Calculated properties

compound; symmetry; case; theory; EA [eV]
AcBr2I; Cmcm; (001) surface, 9.5-Å-thick slab; r²SCAN; 3.10
indium gallium aluminum nitride (In3GaAl2N6); C2; (100) surface, 9.9-Å-thick slab; PBEsol; 4.45
strontium gallium nitride (SrGaN); P4/nmm; (100) surface, 3.8-Å-thick slab; mBEEF; 1.61
Ba4As2O; I4mm; (100) surface, 10.1-Å-thick slab; N12-SX; 1.19
alpha-osmium tetraphosphide; -; (010) surface, 9.3-Å-thick slab; r²SCAN; 5.10
Re2SSeTe2; P-1; two-dimensional crystal, 3 layers thick; r²SCAN+D3(BJ); 4.10
CsCaSbBr6; P312; (11-20) surface, 11.0 Å film; HSE06; 3.54
Ga3NPAs; Imm2; (010) surface, 5.5-Å-thick slab; r²SCAN; 4.63